Computed values

At the r2SCAN meta-GGA level, CaPbHf2O6 (space group #44) shows an E_form of -3.18 eV atom⁻¹.